{"formula": "Pb3GeO8", "sg": "Immm", "xc": "hybrid HSE06, at 300 K with vibrations", "HSE06 equilibrium volume at 300 K with phonon contributions [Å3/atom]": 12.78}
{"formula": "BeZnSn2As4", "sg": "I-42m", "xc": "first-order quasi-harmonic phonons in HSE06 (with r2SCAN's k-mesh correction)", "HSE06 equilibrium volume at 300 K with phonon contributions [Å3/atom]": 23.91, "fraction of the positive expansion contribution compensated by NTE modes (mode Grüneisen parameter γi < 0) at 300 K, calculated with HSE06 [%]": 7}
{"formula": "CuInSnS4 thiospinel", "sg": "Imma", "xc": "first-order quasi-harmonic phonons in HSE06 (with r2SCAN's k-mesh correction)", "HSE06 equilibrium volume at 300 K with phonon contributions [Å3/atom]": 21.22, "fraction of the positive expansion contribution compensated by NTE modes (mode Grüneisen parameter γi < 0) at 300 K, calculated with HSE06 [%]": 1}
{"formula": "AgIn2PSe2", "sg": "I-4m2", "xc": "first-order quasi-harmonic phonons in HSE06 (with r2SCAN's k-mesh correction)", "HSE06 equilibrium volume at 300 K with phonon contributions [Å3/atom]": 27.55, "fraction of the positive expansion contribution compensated by NTE modes (mode Grüneisen parameter γi < 0) at 300 K, calculated with HSE06 [%]": 35}